r2SCAN run on Hf2TiN3 (001) surface (I4/mmm, #139) finished: surface energy per unit area = 1.3 J m-2
r2SCAN+rVV10 run on La2SbTe3 (P-4m2), (001) surface finished: surface energy per unit area = 0.5 J m-2